Calculated properties

crystal; symmetry; method; remark; formation energy from the elements [eV per atom]
InGa2AlP4; Amm2; DFT-r2SCAN; doubtful: two programs disagree under PBEsol; -0.52
CaCu3Si; I4mm; DFT-PBEsol; -; -0.22
ordered Ba₀.₈₇₅Sr₀.₁₂₅Si₂; Pm; rev-vdW-DF2; doubtful: it includes the strain energy of another functional's geometry; -0.34
YLa₂Mg; P4mm; SCAN; -; -0.05
Mg2NiSi; P63/mmc; DFT-r2SCAN; -; -0.28
AlGa₂Hf; I4/mmm; TM; -; -0.43
Al₂CuAgS₄; I-42m; r2SCAN+rVV10; -; -0.95
SrEuAu2P2; Imm2; DFT-HSE06; doubtful: it includes the strain energy of another functional's geometry; -0.97
SnMgPb₂Te₄; R-3m; OFR2; doubtful: it includes the strain energy of another functional's geometry; -0.50
In₃TeS₂; C2/m; r2SCAN+D3(BJ); -; -0.64
ZnSrBaSeO₆; F-43m; PBEsol+D3(BJ); -; -1.97
ordered In₀.₅Al₀.₅P₀.₅As₀.₅; R3m; DFT-PBEsol; -; -0.33
CsLiAg2Br4; I222; rSCAN; doubtful: it includes the strain energy of another functional's geometry; -1.23
CsBeAs; C2/m; DFT (LDA); doubtful: it includes the strain energy of another functional's geometry; -0.45
Cr3MnAl2; P4mm; DFT-r2SCAN; -; 0.01
ordered LiCd₀.₅Zn₀.₅Sb; R3m; DFT-PBEsol; -; -0.34
In₂SSe₂; I4₁md; DFT (LDA); -; -0.48
Sc2Pd2CuAu; Amm2; r2SCAN+SOC; -; -0.73
K2ZnO2; I4/mmm; DFT (LDA); doubtful: it includes the strain energy of another functional's geometry; -1.49
Nb2PtPd; P4/mmm; optB88-vdW; -; -0.49
RhTi₃; Fm-3m; DFT (LDA); not the ground state; -0.41
Nb₄MoN₅; P-6m2; DFT-HSE06; -; -1.08
Ta3NbN4O4; P1; DFT-r2SCAN; -; -2.16
Ca₃Sr₂Rb; P4/mmm; DFT-r2SCAN; -; 0.09